Computed values

AuYBaTe3 (space group Cmcm)
functional: r2SCAN+rVV10
shear modulus G: 19.0 GPa
Young's modulus E: 49.6 GPa
Poisson coefficient: 0.31
ρ_calc: 7.06 g/cm^3
bulk modulus −V(∂P/∂V): 42.5 GPa
A_U: 1.2

Au2AgCa8 (space group Cm)
functional: r²SCAN
Ag 4d orbital occupancy per atom: 9.9
DOS-weighted average of E − E_F over occupied Ag 4d states: -4.86 eV
Au 5d orbital occupancy per atom: 9.8
DOS-weighted average of E − E_F over occupied Au 5d states: -4.89 eV